First-principles data

We ran HSE12s on B4P3Sb [P3m1] (+1% uniaxial strain along [1-100]) and found that its calculated band gap is 0.4 eV.
We ran HSE06 hybrid DFT on Ge4SnC3 [P3m1] and found that its calculated band gap is 0.0 eV.
We ran r2SCAN meta-GGA on Sr2Cu2Zn [Immm, orthorhombic] and found that its calculated band gap is 0.0 eV.
When orthorhombic BaSi2 [Pnma] (+1.5% uniaxial strain along [001], other dimensions held) is calculated with HSE06 hybrid DFT, the calculated band gap is 1.4 eV. Experimentally, unstrained BaSi2 (orthorhombic, BaSi2 type, Pnma) has a band gap of 1.3 eV (300 K, indirect; one of two listed values).
When PtIr2Cu3 [P-6m2, hexagonal] (+2.25% biaxial strain in the (0001) plane, other dimensions held) is calculated with HSE03, the calculated band gap is 0.0 eV.
We ran DFT (PBEsol) on NiAs-type IrSn (+1% biaxial strain in the (11-20) plane) and found that its calculated band gap is 0.0 eV.
When B3As2Sb [Imm2, orthorhombic] (-2.4% biaxial strain in the (010) plane) is calculated with r²SCANh, the calculated band gap is 1.1 eV.
We ran sX-LDA on Ga3AlAsSb3 [Cm, monoclinic] and found that its calculated band gap is 0.6 eV.